formula  method  remark  atomic oxygen coverage Θ [ML]
oxygen on a monolayer of Pt on Ru(0001), after 1000 L of O2 at 250 K  kinetic Monte Carlo on BEEF-vdW (VASP)  -  0.00
O adlayer formed by exposing a monolayer of Rh on Ir(111) to 30 langmuir of O2 at 400 K  kinetic Monte Carlo on PET-MAD (a learned potential)  -  0.73
O/Ru(0001) after exposure to 300 L of O2 at 600 K  kinetic Monte Carlo on the mean of r2SCAN and BEEF-vdW  -  0.79
oxygen on W(110), after 2 L of O2 at 600 K  kinetic Monte Carlo on r2SCAN (our DFT code)  -  0.073
O/Nb(110) after exposure to 300 L of O2 at 600 K  kinetic Monte Carlo on BEEF-vdW (Quantum ESPRESSO)  -  1
O adlayer formed by exposing a monolayer of Pd on Au(111) to 1000 langmuir of O2 at 480 K  kinetic Monte Carlo on r2SCAN (our DFT code)  -  0.24
oxygen on Zr(0001), after 30 L of O2 at 400 K  kinetic Monte Carlo on the mean of r2SCAN and BEEF-vdW  a bulk oxide is more stable  0.83
oxygen on Ir(111), after 30 L of O2 at 300 K  kinetic Monte Carlo on r2SCAN (VASP)  -  0.42
O/Mo(110) after exposure to 1000 L of O2 at 300 K  kinetic Monte Carlo on the mean of r2SCAN and BEEF-vdW  -  1
O/Co(0001) after exposure to 3 L of O2 at 350 K  kinetic Monte Carlo on the mean of r2SCAN and BEEF-vdW  a bulk oxide is more stable  0.27